Computed values

The reaction O-H* + Ru(tmm)(CO)3 → O-Ru(CO)3(tmm·H)* (Ru(tmm)(CO)3 = tricarbonyl(trimethylenemethane)ruthenium) at a full inhibitor layer of (dimethylamino)trimethylsilane (bound by SiMe3(NMe2) + H* → SiC3H9* + C2H7N; 2.7 per nm²), less one molecule per cell, on a-Al2O3 with an OH site density of 7.2 sites/nm² (cell footprint 1.11 nm²) was studied in optB88-vdW//r²SCAN+rVV10 (remark: not checked against measurements; one patch of a glass that a learned potential made; the slab has a lower form), where its energy of the transition state with respect to the separated reactants equals 0.30 eV, its activation barrier from the adsorbed state equals 1.25 eV, its transition-state energy difference between the inhibited and uninhibited surfaces (inhibited − uninhibited, each at its best site) equals -0.09 eV and its ΔE, separated reactants → adsorbed products equals -0.75 eV.
H-decorated O vacancy near the interface of amorphous Al2O3 on amorphous SiO2 (1.2 Å into the a-Al2O3 from interface 1) was studied in r²SCAN (remark: one site in one model; a nearby site is lower; a lower state of another sort isn't counted; includes a wider rearrangement of the stack; a lower structure may be missing; the passivant doesn't stay bonded at the defect; not checked against measurements), where its Eb (positive if bound) vs. interstitial H 2.1 Å into amorphous Al2O3, EF at the valence band maximum of amorphous Al2O3 equals -0.23 eV.
Within LAK on r²SCAN geometries, an In atom (bonded to 6 O; 3.07 Å from the defect) at interstitial H (charge +1; as a hydroxyl; nearest metals Zn at 2.4 Å, Zn at 2.6 Å, In at 2.6 Å, In at 2.8 Å and In at 3.0 Å) in amorphous indium-zinc oxide (1:1 In:Zn) (remark: such values missed their lab check, which had only other elements; a learned potential made the glass) is found to have a C_Q (e²qQ/h) of ¹¹⁵In of -222 MHz.
Within RPA@PBEsol//r²SCAN+rVV10, EtOH adsorbed on Si(100)-(2×1), with one OH and one H on each dimer, and every OH on the same side of the row (molecular adsorption, coverage 0.85 nm⁻²) (remark: not checked against measurements) is found to have an adsorbate binding energy Eb (more negative = stronger binding) of -0.65 eV.